DFT (PBEsol) run on orthorhombic Ca₂Cl₃Cs₂FH₂ in Fmmm, orthorhombic finished: conduction-band effective mass = 0.62 m_e
DFT (r2SCAN) run on hexagonal Ge₂Nb₃SiTi₃ in P6̄2m, hexagonal finished: volume per atom = 16.2 Å^3/atom
DFT (r2SCAN) run on monoclinic Al₆NiTi in C2/m, monoclinic, (010) facet, film thickness 5.9 Å finished: calculated bandgap energy = 0.00 eV
r2SCAN0 run on trigonal thallium aluminum molybdate in P3̄m1, trigonal, Arᵢ (q = 0), calculated in a cell of 36 atoms finished: calculated widest gap in the density of states around EF = 6.242 eV, calculated gap between the highest occupied and lowest unoccupied levels = 6.242 eV
GFN1-xTB (tight binding) run on monoclinic Al₂As₅Ga₃InP in Cm, monoclinic finished: bulk modulus = 57 GPa
PBEsol+DMFT run on rhombohedral Fe₃Mg₂P in R3̄m, rhombohedral, Mg_{Fe} (q = 0), calculated in a cell of 24 atoms (remark: not the ground state) finished: largest local d moment surviving at long times in the paramagnet = 1.489 μ_B, highest instantaneous on-site magnetic moment of the d electrons = 2.139 μ_B
DFT (LDA) run on monoclinic BiSbSnTe₄ in P2/m, monoclinic, ultrathin sheet, 2L finished: calculated Eg (direct) = 0.506 eV
rev-vdW-DF2 run on tetragonal I₄MoO in I4/m, tetragonal finished: density ρ = 5.700 g cm⁻³, average nearest-neighbor distance = 2.445 Å, length of lattice vector a = 9.774 Å, c-axis lattice parameter = 3.779 Å, mean I NN distance = 2.723 Å